DFT results

HSE06 on r2SCAN geometries predicts that a Ga atom (with a share of the trapped electrons; neighbours O at 1.93, 1.96, 1.98 and 1.98 Å; nearest metal Ga at 2.53 Å; 1.55 Å from the defect) at an O vacancy (charge 0; the missing O was bonded to 3 Ga; nearest metals Ga at 1.4 Å, Ga at 1.5 Å, Ga at 2.3 Å, Ga at 3.3 Å and Ga at 3.3 Å) in amorphous Ga2O3 (remark: such values missed their lab check; a learned potential made the glass) has a ⁷¹Ga quadrupole coupling constant (C_Q) of 7.5 MHz and a ηQ of 0.25.

r2SCAN with semicore states predicts that a Ga atom (bonded to 4 O at 1.83 to 1.88 Å) (the highest in coupling of 5 such) in amorphous In-Ga-Zn-O (In:Ga:Zn = 2:3:1) (defect-free, quenched sample 3) (remark: such values missed their lab check; a learned potential made the glass) has a ⁷¹Ga quadrupole coupling constant (C_Q) of 19.2 MHz.

r2SCAN with semicore states predicts that a Ga atom (bonded to 5 O at 1.86 to 2.04 Å) (the lower in coupling of 2 such) in gallium zinc oxide (amorphous, 5 Ga per 1 Zn) (defect-free, quenched sample 8) (remark: such values missed their lab check; a learned potential made the glass; the sign means little, as η is near 1) has a ⁷¹Ga quadrupole coupling constant (C_Q) of -18.0 MHz.

r2SCAN with semicore states predicts that a Ga atom (bonded to 5 O at 1.83 to 2.28 Å) in amorphous In-Ga oxide (In:Ga = 1:5) (defect-free, quenched sample 4) (remark: such values missed their lab check; a learned potential made the glass) has a ⁷¹Ga quadrupole coupling constant (C_Q) of -17.8 MHz.

r2SCAN predicts that a Ga atom (bonded to 5 O; 3.96 Å from the defect) at interstitial H (charge -1; as a hydroxyl; nearest metals Ga at 2.4 Å, Ga at 2.6 Å, Ga at 2.6 Å, In at 2.7 Å and In at 3.4 Å) in indium gallium oxide (amorphous, 1 In per 1 Ga) (remark: such values missed their lab check; a learned potential made the glass; metals trap two of the electrons, and in HSE06 such forms are almost never as stable as charge +1) has a ⁷¹Ga quadrupole coupling constant (C_Q) of 15.7 MHz and a ηQ of 0.44.

LAK on r2SCAN geometries predicts that a Ga atom (bonded to 5 O at 1.84 to 2.07 Å) in amorphous In-Ga-Zn-O (In:Ga:Zn = 1:4:1) (defect-free, quenched sample 3) (remark: such values missed their lab check; a learned potential made the glass; the sign means little, as η is near 1) has a ⁷¹Ga quadrupole coupling constant (C_Q) of -9.8 MHz.

HSE06 on r2SCAN geometries predicts that a Ga atom (bonded to 4 O; 3.98 Å from the defect) at an O vacancy holding two H (charge +2; as one H on metal and a hydroxyl; the missing O was bonded to 1 Ga and 2 Zn; nearest metals Ga at 1.7 Å, Zn at 2.1 Å, Zn at 2.1 Å, Zn at 2.9 Å and Zn at 3.8 Å) in gallium zinc oxide (amorphous, 1 Ga per 1 Zn) (remark: such values missed their lab check; a learned potential made the glass) has a ⁷¹Ga quadrupole coupling constant (C_Q) of 14.5 MHz.

HSE06 on r2SCAN geometries predicts that a Ga atom (bonded to 5 O; 3.15 Å from the defect) at interstitial H (charge -1; as H on metal; nearest metals Ga at 1.7 Å, In at 1.9 Å, Ga at 3.1 Å, Ga at 3.2 Å and In at 3.2 Å) in indium gallium oxide (amorphous, 1 In per 2 Ga) (remark: such values missed their lab check; a learned potential made the glass; usually not the lowest form at this charge; includes a lasting rearrangement of the glass; the sign means little, as η is near 1) has a ⁷¹Ga quadrupole coupling constant (C_Q) of -8.1 MHz.

LAK on r2SCAN geometries gives a Ga atom (bonded to 5 O; to 4 O without the defect; 3.45 Å from the defect) at interstitial H (charge -1; as H on metal; nearest metals Ga at 1.6 Å, In at 2.1 Å, In at 2.6 Å, In at 3.2 Å and In at 3.5 Å) in indium gallium oxide (amorphous, 2 In per 1 Ga) (remark: such values missed their lab check; a learned potential made the glass; usually not the lowest form at this charge) a ⁷¹Ga quadrupole coupling constant (C_Q) of -8.7 MHz.

LAK on r2SCAN geometries predicts that a Ga atom (bonded to 4 O at 1.82 to 1.87 Å) in amorphous In-Ga-Zn oxide (In:Ga:Zn = 3:2:1) (defect-free, quenched sample 5) (remark: such values missed their lab check; a learned potential made the glass) has a ⁷¹Ga quadrupole coupling constant (C_Q) of 12.3 MHz.

HSE06 on r2SCAN geometries gives a Ga atom (with a share of the trapped electrons; neighbours O at 1.86, 1.88 and 1.89 Å; nearest metal In at 2.74 Å; 1.31 Å from the defect) at an O vacancy with one H 3.6 Å away (charge -1; as H on metal; the missing O was bonded to 3 In and 1 Ga; the metals nearest to the vacant site are Ga at 1.3 Å, In at 1.7 Å, In at 2.6 Å, In at 2.6 Å and In at 3.7 Å) in indium gallium oxide (amorphous, 3 In per 1 Ga) (remark: such values missed their lab check; a learned potential made the glass; metals trap two of the electrons, and in HSE06 such forms are almost never as stable as charge +1) a ⁷¹Ga quadrupole coupling constant (C_Q) of 36.4 MHz and a ηQ of 0.34.

HSE06 on r2SCAN geometries predicts that a Ga atom (bonded to 4 O; 3.94 Å from the defect) at an O vacancy with one H 3.0 Å away (charge -1; as H on metal; the missing O was bonded to 1 In and 2 Zn; the metals nearest to the vacant site are In at 1.5 Å, Zn at 1.7 Å, Zn at 2.6 Å, Ga at 3.1 Å and Zn at 3.1 Å) in amorphous In-Ga-Zn-O (In:Ga:Zn = 1:1:4) (remark: such values missed their lab check; a learned potential made the glass; metals trap two of the electrons, and in HSE06 such forms are almost never as stable as charge +1) has a ⁷¹Ga quadrupole coupling constant (C_Q) of -14.3 MHz.

HSE06 on r2SCAN geometries predicts that a Ga atom (bonded to 4 O; 3.20 Å from the defect) at an O vacancy holding two H (charge 0; as two H on metals; the missing O was bonded to 2 Ga and 2 Zn; nearest metals Zn at 1.7 Å, Ga at 2.0 Å, Ga at 2.2 Å, Zn at 2.4 Å and Zn at 3.5 Å) in gallium zinc oxide (amorphous, 2 Ga per 1 Zn) (remark: such values missed their lab check; a learned potential made the glass) has a ⁷¹Ga quadrupole coupling constant (C_Q) of 16.7 MHz.

LAK on r2SCAN geometries gives a Ga atom (bonded to 4 O; 3.27 Å from the defect) at interstitial H (charge -1; as H on metal; nearest metals Zn at 1.6 Å, Ga at 1.7 Å, Zn at 3.0 Å, Ga at 3.2 Å and In at 3.3 Å) in InGaZnO4 quenched into the amorphous state at 3 K ps⁻¹ (remark: such values missed their lab check; a learned potential made the glass; usually not the lowest form at this charge) a ⁷¹Ga quadrupole coupling constant (C_Q) of 28.5 MHz.

r2SCAN gives a Ga atom (bonded to 5 O; 2.65 Å from the defect) at interstitial H (charge +1; as a hydroxyl; nearest metals Zn at 2.2 Å, Zn at 2.6 Å, Ga at 2.7 Å, Ga at 2.8 Å and In at 2.9 Å) in amorphous In-Ga-Zn oxide (In:Ga:Zn = 1:2:1) (remark: such values missed their lab check; a learned potential made the glass) a ⁷¹Ga quadrupole coupling constant (C_Q) of -11.8 MHz and a ηQ of 0.22.

r2SCAN gives a Ga atom (bonded to 4 O; 3.13 Å from the defect) at an O vacancy (charge +2; the missing O was bonded to 2 In and 1 Ga; nearest metals In at 2.0 Å, Ga at 2.1 Å, In at 2.7 Å, Zn at 3.1 Å and Ga at 3.1 Å) in amorphous In-Ga-Zn-O (In:Ga:Zn = 4:1:1) (remark: such values missed their lab check; a learned potential made the glass) a ⁷¹Ga quadrupole coupling constant (C_Q) of 12.2 MHz and a ηQ of 0.78.